Computed values

We ran RPBE//rev-vdW-DF2 on the Al(CH3)2–Cl bond-breaking step Al(CH3)2Cl* → Al(CH3)2* + Cl* on Al-terminated RuAl(100) with 6.5 CH3 nm⁻² preadsorbed (periodic surface cell of 1.07 square nanometres) (remark: an adsorbed state may be short-lived; the saddle has no imaginary mode on a rigid slab; the layer rearranges into a higher form than its reference, and a lower one may exist; the reactant is unbound in this method, so this means little) and found that its transition-state energy relative to the adsorbed reactant is 2.46 eV.